Calculated properties

Q: What does r2SCAN + spin-orbit coupling give for Eu2MgH6 (P-3m1)?
A: The spin magnetisation is 1.60 T.

Task: estimate the r2SCAN+U result for CoPdTeO6 (P-31c).
Answer: bulk modulus 147 GPa

Task: estimate the DFT (r2SCAN) result for MoFe₄Pt₅ intermetallic (P4/mmm).
Answer: volume 14.2 Å³/atom

Q: What does r2SCAN+rVV10 give for cesium actinium protactinium selenide (Cs₂Ac₂PaSe₆) (C2/m)?
A: The energy above hull is 43 meV/atom, the cohesive energy is 4.89 eV/atom, the density is 5.43 g/cm³ and the formation energy with spin-orbit coupling is -1.955 eV/atom.

Task: estimate the r2SCAN+U result for cubic FeSrO₃.
Answer: interband ε2 (0.5 eV) 3.8, interband ε2 (0.75 eV) 4.5, interband ε2 (1 eV) 6.0, interband ε2 (1.25 eV) 7.6, interband ε2 (1.5 eV) 3.8 and interband ε2 (2 eV) 4.2

Q: What does r2SCAN+rVV10 give for yttrium bismuth sulfide (YBiS) (P4/nmm)?
A: The wavelength (dip in reflectance) is 390 nm and the reflectance (dip in reflectance) is 21 %.

Q: What does r2SCAN+U give for barium titanium oxide (Ba₃Ti₂O₆) (I4/mmm)?
A: The states at the Fermi level per eV per atom of its element (Ba 5d) is 0.084, the states at the Fermi level per eV per atom of its element (Ti 3d) is 0.57 and the states at the Fermi level per eV per atom of its element (O 2p) is 0.036.

Task: estimate the DFT (r2SCAN) result for SnTi₄C₂As (P6̄m2).
Answer: plasma frequency 3.09 eV, rms Fermi velocity 4.19 ×10⁵ m/s, resistivity times mean free path 22.3 ×10⁻¹⁶ Ω m², lowest plasma frequency 1.50 eV, highest plasma frequency 3.63 eV and resistivity times mean free path along best axis 16.2 ×10⁻¹⁶ Ω m²